First-principles data

monoclinic Au2 O4 Zn1 in C2/c, #15, species: O2 by r²SCAN -> reaction energy for O2 evolution 0.48 eV per molecule, weight fraction released as O2 in the first step 9.2 %